Computed values

Task: estimate the OFR2 result for ordered Sc0.25In0.25Al0.5N in P2/m ((001)-plane biaxial strain: +2%).
Answer: volume 10 Å³ per atom

Q: What does HSE06 hybrid DFT give for Sc2Se3 in R-3c (on the lattice of Sc2S3)?
A: The computed band gap is 1.6 eV.
When unstrained Sc2Se3 (Fddd) is measured, the band gap is 2.13 eV.

Q: What does r²SCAN+D3(BJ) give for Mo3TiS5Te3 in P3m1?
A: The density of states within about 0.4 eV of the Fermi level is 0.251 states/eV per atom.

Q: What does r2SCAN meta-GGA give for Li2GeMoN4 in I-4 ((001)-plane biaxial strain: +2%)?
A: The energy relative to the unstrained cell is 2.982 meV/atom and the mean in-plane stress, positive in tension is 1.971 GPa.

Q: What does SG4 give for V2AuCu intermetallic in P4/mmm?
A: The volume is 14 Å³ per atom.

Task: estimate the DFT (PBEsol) result for WRuCoPt intermetallic in Pmmm.
Answer: density of states within about 0.2 eV of the Fermi level 0.780 states/eV per atom, mean Fermi velocity 3.182 10⁵ m/s, spin polarisation near the Fermi level 10.14 %, shear modulus (Hill average) 172.5 GPa, Young's modulus (Hill average) 437.4 GPa and largest spin moment on one atom 0.346 μB

Q: What does r²SCAN+rVV10 give for TaZr3Si4Te4 in I4mm?
A: The computed band gap is 0.0 eV.

Task: estimate the DFT-LDA result for zinc aluminum bismuth telluride (ZnAlBiTe) in R3m.
Answer: computed smallest direct gap 0.221 eV